{"compound": "bare anatase TiO2(101)", "system": "C atom (bonded to 3 H and C) of intact adsorbed EtSH, coverage 0.86 per nm²", "method": "HSE06 ΔSCF on r2SCAN+rVV10 geometries", "remark": "its lab check passed, but had no case like this", "C 1s core-level binding energy (CLBE, from the surface's pre-adsorption vacuum level, aligned to one measured peak) [eV]": 290.46}
{"compound": "gaseous CuCp", "system": "name: (cyclopentadienyl)copper", "method": "binary-encounter-Bethe (BEB) theory on G0W0 levels//ωB97X-D3(BJ)", "remark": "not checked against measurements", "peak value of the total electron ionisation cross-section Q_ion [Å²]": 16.0, "electron energy E_max at peak ionization cross section [eV]": 84}
{"compound": "amorphous In-Ga-Zn oxide (In:Ga:Zn = 3:1:2)", "system": "O atom (bonded to 4 In; 3.95 Å from the defect) at interstitial H (charge -1; as H on metal; nearest metals Zn at 1.7 Å, In at 1.8 Å, In at 2.8 Å, In at 2.8 Å and Ga at 3.4 Å)", "method": "r2SCAN", "remark": "not checked against measurements; a learned potential made the glass; usually not the lowest form at this charge; without the cell's charged background, about 0.2 eV higher per unit of positive charge; with the core hole its sign may differ", "O 1s XPS binding energy shift (initial-state approximation) referenced to the mean of all O sites in the defect-free film [eV]": -0.31, "initial-state ΔBE(O 1s) vs. the same atom without the defect [eV]": -0.01}
{"compound": "S-substituted In2O3 (Ia-3, 4.17% of the O sublattice, dopant concentration 1.9×10²¹ cm⁻³)", "system": "neutral dopants in a periodic supercell, undoped r2SCAN lattice parameters, without SOC", "method": "LAK on r2SCAN geometries", "remark": "not checked against measurements", "ΔE_V on doping (host-core aligned) [eV]": 0.011, "unfolded weight at the valence band edge E_v [%]": 94, "VBM weight on S [%]": 10, "E_C(doped) − E_C(undoped) with the host cores aligned [eV]": 0.190, "spectral weight retained by the conduction band edge [%]": 95, "S-projected weight of the conduction-band edge [%]": 2.4}
{"compound": "amorphous In-Ga oxide (In:Ga = 1:5)", "system": "O atom (bonded to 1 In and 2 Ga; 3.35 Å from the defect) at an O vacancy (charge +2; the missing O was bonded to 3 Ga; nearest metals Ga at 1.6 Å, Ga at 2.0 Å, Ga at 2.1 Å, In at 2.9 Å and Ga at 3.6 Å)", "method": "r2SCAN", "remark": "not checked against measurements; a learned potential made the glass; without the cell's charged background, about 0.2 eV higher per unit of positive charge; with the core hole its sign may differ", "O 1s XPS binding energy shift (initial-state approximation) referenced to the mean of all O sites in the defect-free film [eV]": -0.57, "initial-state ΔBE(O 1s) vs. the same atom without the defect [eV]": -0.30}
{"compound": "reaction Ti(cyclo[CCHCHCHCHCH])(C6H6)* → Ti(C6H6)* + cyclo[CCHCHCHCHCH]* on Si/Ti-terminated C54-TiSi2(131) (axes a < b < c)", "method": "harmonic transition-state theory on optB88-vdW//rev-vdW-DF2", "remark": "the same calculation in rev-vdW-DF2 missed its lab check on barriers", "log10 of the forward rate coefficient in s⁻¹ at 200 °C": 4.3, "log10 of the forward rate coefficient in s⁻¹ at 300 °C": 5.8, "log10 of the forward rate coefficient in s⁻¹ at 400 °C": 6.8, "log10 k_b (s⁻¹ per site, unit coverages) at 300 °C": 5.0}
{"compound": "GaP (F-43m) with Zn on 3.12% of the Ga sites (7.7×10²⁰ cm⁻³)", "system": "periodic array of neutral dopants, at the undoped r2SCAN lattice, no spin-orbit coupling", "method": "HSE06 on r2SCAN geometries", "remark": "not checked against measurements", "distance of E_F below the VB edge (undoped host, equal number of holes, jellium countercharge) [eV]": 0.223}
{"compound": "4H-SiC", "space_group": "P63mc", "system": "defect pair of substitutional vanadium on the silicon site and substitutional fluorine on the carbon site, 4H polytype, charge +1, spin 3/2, on the hexagonal site of C and the quasi-cubic site of Si, about C1 symmetry, nucleus: Si with 4 C at 1.87 to 1.89 Å, 5.31 Å from the atom with the most spin", "method": "PBEsol on HSE06 geometries", "remark": "this charge is never the stable one; a state with opposed spins is lower; the ground state is unsure; the isotropic part lacks core polarization", "Fermi-contact hyperfine coupling a for silicon-29 [MHz]": -14.5, "²⁹Si dipolar hyperfine coupling T (A∥ = a_iso + 2T) [MHz]": -1.10}
{"compound": "amorphous Ga-Zn oxide (Ga:Zn = 2:1)", "system": "Ga atom (bonded to 4 O at 1.82 to 1.90 Å) (the higher in coupling of 2 such), defect-free, quenched sample 4", "method": "r2SCAN with semicore states", "remark": "such values missed their lab check; a learned potential made the glass", "⁷¹Ga quadrupole coupling constant (C_Q) [MHz]": -17.7}
{"compound": "bare Mo(110)", "system": "band of the scissor of CH2 bonded to three Mo (one mode per cell) at the reacting site after the step Me* → CH2* + H* (earlier: Me is adsorbed alone), 1.1 nm² cell", "method": "PBEsol", "remark": "not checked against measurements; the product may have lower forms", "infrared band strength per cell for out-of-plane polarisation [km/mol]": 7.1}
{"compound": "pristine (0001) facet of alpha-Al2O3", "system": "band of the antisymmetric C-H stretch of CH3 bonded to Si (5 modes per cell) at the reacting site after the step SiMe3Cl → SiMe3* + Cl*, computational cell 1.4 nm² in area", "method": "r2SCAN+rVV10", "remark": "not checked against measurements; other bonds also changed, which the equation doesn't show; the product may have lower forms", "infrared band strength per cell for out-of-plane polarisation [km/mol]": 11}
{"compound": "monoclinic HfO2", "system": "tungsten–strontium defect pair (W_Hf–Sr_Hf), charge -1, spin 1/2, about C1 symmetry, nucleus: O with 3 Hf at 2.08 to 2.37 Å, 1 W at 2.23 Å and 1 O at 2.33 Å, 2.23 Å from the atom with the most spin", "method": "r2SCAN on HSE06 geometries", "¹⁷O C_Q [MHz]": -2.06, "atomic spin population (Voronoi partitioning) [electrons]": 0.026}
{"compound": "In-Ga-Zn oxide (amorphous, 1:4:1 metal atomic ratio)", "system": "O atom (neighbours Ga at 1.87 Å (which has 5 O), Ga at 1.92 Å (5 O), In at 2.10 Å (5 O)), defect-free, melt-quenched sample 8, broadened by 1 eV, energy scale aligned to the experimental peak of ZnO", "method": "r2SCAN with a full core hole", "remark": "such values missed their lab check; a learned potential made the glass", "O K-edge XANES onset energy at σ = 0.25 Mb [eV]": 532.60, "absorption-weighted mean photon energy ⟨E⟩ at the O K edge from 528 to 548 eV [eV]": 538.72, "E_peak (O K-edge XAS, peak 1 of 2) [eV]": 535.4, "photon energy of O K-edge absorption peak 2 of 2 [eV]": 538.5}
{"compound": "aqueous cleavage of the Si-N bond of Si(OPO(OH)2)(OH)2-NHSiH3 (a cluster model of nitride in phosphoric acid) by HF2⁻ with NH4⁺", "system": "microsolvated by 3 additional H2O, c(preassociated etchant) = 1 mol/L, associative path", "method": "ωB97M-V/C-PCM//B3LYP-D4", "remark": "this method missed its lab check", "Gibbs energy change ΔG for forming the prereaction complex from the separated reactants at 25 °C [kJ/mol]": 15.1, "G_rel of the Si–F bond-forming, H-transfer transition state TS1 (25 °C, zero at separated reactants) [kJ/mol]": 29.0, "ΔG(INT) vs. separated reactants (adduct, 25 °C) [kJ/mol]": -35.9, "ΔG(isolated reactants → transition state 2) for cleavage of the Si–N bond at 25 °C [kJ/mol]": -22.0, "Gibbs free energy change from the separated reactants to the product complex at 25 °C [kJ/mol]": -76.0}
{"compound": "second transition-state structure of F⁻-induced Si-N bond rupture in aqueous Si(NH2)2(OH)-NHSiH3 (Si₃N₄ cluster)", "system": "6 further explicit waters, etchant at 1 mol/L, associative path; at this point: H transfer", "method": "B3LYP-D4/C-PCM", "silicon–nitrogen separation along the bond to the leaving group [Å]": 1.912, "imaginary frequency (absolute value) [1/cm]": 1023}
{"compound": "SiO2 on the Si3N4 substrate", "system": "N atom (bonded to 1 H at 1.01 Å and 2 Si at 1.71 to 1.75 Å; 5.1 Å from the defect's centre; 2.9 Å into the amorphous Si3N4 from the other interface) at an N vacancy (charge -1; 5.8 Å into the amorphous Si3N4 from the interface) in a stack", "method": "PBEsol ΔSCF on HSE06 geometries", "remark": "atoms' shifts narrowly missed their lab check; one small model of the interface; a lower structure may be missing", "ΔE_B(N 1s) relative to the same atom in the defect-free system [eV]": -0.16, "N 1s initial-state shift referenced to the same atom without the defect [eV]": -0.14, "final-state contribution to the N 1s core-level shift relative to the same atom without the defect [eV]": -0.02}
{"compound": "In-Ga-O in the amorphous phase (In:Ga at. ratio 1:2)", "system": "O atom (of those within 4 Å) whose 1s level changes most at an O vacancy (charge +2)", "method": "r2SCAN with a full core hole", "remark": "such values missed their lab check; a learned potential made the glass; some sites include a lasting rearrangement of the glass", "shift of the O K-edge absorption threshold with respect to the same atom in the absence of the defect, maximum across 37 sites [eV]": 0.82, "standard deviation (1σ) of the O K-edge absorption onset shift over 37 sites [eV]": 0.53, "O K-edge XAS onset shift versus the same atom in the defect-free cell, averaged over 8 sites with 3 Ga neighbours [eV]": 0.22, "E_onset(defect) − E_onset(defect-free) for the O K edge of the same atom, averaged over the 5 sites bound to 2 In and 1 Ga [eV]": -0.49, "E_onset(defect) − E_onset(defect-free) for the O K edge of the same atom, averaged over the 6 sites bound to 2 In and 2 Ga [eV]": 0.25, "E_onset(defect) − E_onset(defect-free) for the O K edge of the same atom, averaged over the 16 sites bound to 1 In and 2 Ga [eV]": 0.00}
{"compound": "V_N + 2H defect close to the Si2N2O/Si(001) interface", "system": "d_int = 0.2 Å (in Si, from interface #1)", "method": "r2SCAN", "remark": "one site in one model; not checked against measurements", "binding energy (positive if bound) relative to 2 separate atoms of interstitial H 4.5 Å into the amorphous Si2N2O (Fermi level at the CBM of Si) [eV]": -0.31}
{"compound": "reaction Rh(C2H4)2(acac)* → Rh(C2H4)2* + acac* on Rh(111) precovered with 7.6 CO per nm²", "system": "1.57 nm² cell, acac: acetylacetonate", "method": "harmonic transition-state theory on RPBE//rev-vdW-DF2", "remark": "the barrier may be far too high, as the path may not begin at the reactant's lowest pose; DFT didn't follow the whole path; may be too fast, as any rise to the separated fragments isn't counted; the reactant is unbound in this method, so this means little", "log10 of the forward rate coefficient in s⁻¹ at 200 °C": 3.7, "log10 of the forward rate coefficient in s⁻¹ at 300 °C": 5.6, "log10 of the forward rate coefficient in s⁻¹ at 400 °C": 6.9}
{"compound": "oxidative-addition pathway from Rh(acac)(CO) + GeH4 to RhH(GeH3)(acac)(CO) in the gas phase", "system": "acac: acetylacetonate", "method": "r2SCAN-D4//ωB97X-D3(BJ)", "remark": "the same calculation in ωB97M-V missed its lab check on transition metals' reaction enthalpies", "ΔH_rxn at 298 K [kJ/mol]": -175.1}
{"compound": "wurtzite AlN", "space_group": "P63mc", "system": "hafnium–hafnium defect pair (Hf_Al–Hf_Al), charge -1, spin 1/2, about Cs symmetry, nucleus: Hf with 5 N at 2.04 to 2.93 Å, part of the defect and with the most spin, mean of 2 alike", "method": "r2SCAN on HSE06 geometries", "remark": "hardly checked against measurements for such a metal; the orbital term is left out, and may be large; the isotropic part lacks core polarization", "Hf-177 isotropic HFCC [MHz]": -1.46, "¹⁷⁷Hf anisotropic hyperfine parameter b (A∥ = a + 2b) [MHz]": -5.73}
{"compound": "amorphous In2O3 (a-In2O3)", "system": "In atom (bonded to 6 O; 3.69 Å from the defect) at interstitial H (charge -1; as a hydroxyl; nearest metals In at 2.7 Å, In at 2.8 Å, In at 2.9 Å, In at 3.2 Å and In at 3.7 Å)", "method": "HSE06 on r2SCAN geometries", "remark": "such values missed their lab check, which had only other elements; a learned potential made the glass; metals trap two of the electrons, and in HSE06 such forms are almost never as stable as charge +1", "¹¹⁵In C_Q [MHz]": -146}
{"compound": "Ti3SiC2", "space_group": "P63/mmc", "system": "one excess Ga atom, Si-site kick-out, with the displaced Si kept in the cell", "method": "r2SCAN", "Bader charge on Ga [e]": -0.77, "local magnetic moment on Ga [Bohr magnetons]": 0, "V_rel [Å^3]": 12.0, "nearest Ga–Ti separation [Å]": 2.71, "nearest Ga–Si separation [Å]": 2.94}
{"compound": "Ge(111), with one H on each top Ge atom", "system": "etch step (*Ge)SiCl3 + H2O(g) → *GeH + SiCl3(OH)(g) (H2O breaking the last Si-Ge back bond), 1.25 nm² cell", "method": "r2SCAN+rVV10", "remark": "not checked against measurements", "adsorption energy E_ads before reaction (negative = exothermic) [eV]": -0.22, "E_rxn (non-interacting products minus non-interacting reactants) [eV]": -0.49, "reaction energy from separated reactants to adsorbed products [eV]": -0.80, "energy required to desorb the volatile reaction product [eV]": 0.30}
{"compound": "Fd-3m diamond doped to a level of 2.8×10²¹/cm³ by replacing 1.56% of its C with Ge", "system": "neutral dopants in a periodic supercell, undoped r2SCAN lattice parameters, without SOC", "method": "LAK on r2SCAN geometries", "remark": "not checked against measurements", "ΔE_V on doping (host-core aligned) [eV]": 0.231, "unfolded weight at the valence band edge E_v [%]": 89, "VBM weight on Ge [%]": 6.2, "E_C(doped) − E_C(undoped) with the host cores aligned [eV]": -0.020, "spectral weight retained by the conduction band edge [%]": 95, "Ge-projected weight of the conduction-band edge [%]": 3.5}
{"compound": "H interstitial near the interfaces of Hf0.5Zr0.5O2 on SiO2 on Si(001)", "system": "0.7 Å into amorphous SiO2 from interface 2, the first SiO2/Hf0.5Zr0.5O2 interface, bonded to 1 O at charge +1 and to 1 Hf at charge -1", "method": "r2SCAN", "remark": "one site in one model; its depth differs with its charge; the same calculation in HSE06 missed its lab check", "+1/-1 trap level above the silicon valence band edge [eV]": 0.26}
{"compound": "ceria (CeO2)", "space_group": "Fm-3m", "system": "substitutional lead on the cerium site", "method": "DD-RSH-CAM", "remark": "spin-orbit coupling matters here, and is left out; r2SCAN misplaces the host's 4f levels; a charge may not be stable", "triple donor level (2+/3+) above E_v [eV]": 1.23, "triple donor level (2+/3+) below E_c [eV]": 3.90}
{"compound": "polar orthorhombic (Pca21) HfO2 with In on 6.25% of the cation sites and compensating vacancies on 1.56% of the O sites", "system": "(001) film at 0% biaxial strain, one quasi-random Hf30In2O63 cell, uniform polarization reversal with oxygen crossing the cation planes, through Pbcm", "method": "r2SCAN+rVV10", "remark": "this method missed its lab check; real films switch at far lower fields", "intrinsic E_c from the steepest slope of the path (forward) [MV/cm]": 20.6, "backward intrinsic coercive field (maximum-slope estimate from the switching path) [MV/cm]": 18.2}
{"compound": "wurtzite GaN", "system": "scandium–manganese defect pair (Sc_Ga–Mn_Ga), charge 0, spin 2, about Cs symmetry, nucleus: Ga with 4 N at 1.94 to 1.95 Å, 3.13 Å from the atom with the most spin, mean of 2 alike", "method": "HSE06", "remark": "the isotropic part lacks core polarization", "smallest-magnitude principal value of the ⁶⁹Ga hyperfine tensor [MHz]": 12.9, "⁶⁹Ga principal hyperfine coupling constant (second largest in magnitude) [MHz]": 13.8, "⁶⁹Ga A-tensor eigenvalue of largest magnitude [MHz]": 16.1}
{"compound": "beta-Ga2O3", "system": "vacancy–zirconium defect pair (Va_Ga–Zr_Ga), 4-fold O-coordinated Ga site (mean distance 1.84 Å) and 4-fold O-coordinated Ga site (mean distance 1.84 Å), total magnetic moment 2 μB for q = 0 and 1 μB for q = -1", "method": "HSE06 + one-dimensional multiphonon theory", "remark": "it has rearranged away from the named sites; one charge is never the lowest (negative U); the carrier changes its orbital on the way; from an extrapolated curve; such values missed their lab check badly, and real capture can be far faster", "direct MPE electron capture cross section at 300 K (initial charge 0) [cm²]": 5e-18, "direct MPE electron capture cross section at 150 K (initial charge 0) [cm²]": 2.1e-18, "direct MPE electron capture cross section at 450 K (initial charge 0) [cm²]": 1.1e-17, "electron trapping coefficient at 300 K via direct multiphonon emission, trap charge state 0 prior to capture [cm³/s]": 1.1e-10, "thermal activation energy of σ_n near 300 K, electron capture at q = 0 [eV]": 0.05}
{"compound": "monoclinic ZrO2", "space_group": "P21/c", "system": "fluorine–fluorine defect pair (F_i–F_O), charge +1, spin 1/2, on the O site with 3 Zr at a mean 2.09 Å, about C1 symmetry, nucleus: O with 1 F at 2.09 Å and 3 Zr at 2.16 to 2.29 Å, with the most spin", "method": "PBEsol on HSE06 geometries", "¹⁷O isotropic hyperfine coupling constant [MHz]": -28.8, "anisotropic ¹⁷O hyperfine coupling constant b (A∥ = a + 2b) [MHz]": -96.5, "¹⁷O C_Q [MHz]": -9.10, "atomic spin population (Voronoi partitioning) [electrons]": 0.625}
{"compound": "zinc blende AlP", "system": "substitutional strontium on the aluminum site", "method": "DD-RSH-CAM", "nearest-neighbor Sr-P distance (charge state +1) [Å]": 2.82, "off-centre displacement of the Sr atom at charge +1 [Å]": 1.06, "nearest-neighbor Sr-P distance (charge state 0) [Å]": 2.73, "off-centre displacement of the Sr atom at charge 0 [Å]": 0.80}